Computed values

formula, case, method, remark, result
isolated Hf atom on a suspended pristine GaSe monolayer, in its most strongly bound position, r2SCAN+rVV10, a lower state that displaces an atom of the sheet isn't counted, distance from the sheet's mid-plane 0.00 Å; Bader charge of Hf 1.28 e; Hirshfeld moment of Hf 0.00 μB; net spin moment 0 μB; shortest Hf-Ga distance 2.66 Å; shortest Hf-Se distance 3.07 Å
one Ar atom on unsupported monolayer graphene containing a six-atom ring vacancy with substitutional N at its 6 edge sites, physisorbed configuration, r2SCAN+rVV10, -, distance from the sheet's mid-plane 2.14 Å; lateral distance from the defect's centre 0.04 Å; Bader charge of Ar -0.01 e; shortest distance from the guest Ar to the sheet's N 3.53 Å; largest displacement of an atom of the sheet 0.01 Å; net spin moment 0.00 μB
lone tungsten adatom on suspended monolayer 1H-MoSe₂ with a molybdenum monovacancy, where the adatom comes to rest, r2SCAN+rVV10, this method missed its lab check, distance from the sheet's mid-plane 0.00 Å
single Fe atom on free-standing ML 1T-HfSe₂ with a top-bottom Se vacancy pair at the shortest possible separation, transition-state structure for through-plane migration across the sheet, r2SCAN+rVV10, -, distance from the sheet's mid-plane 0.05 Å; Bader charge of Fe -0.21 e; shortest Fe-Se distance 2.51 Å; shortest Fe-Hf distance 2.61 Å; deformation energy of the sheet 0.25 eV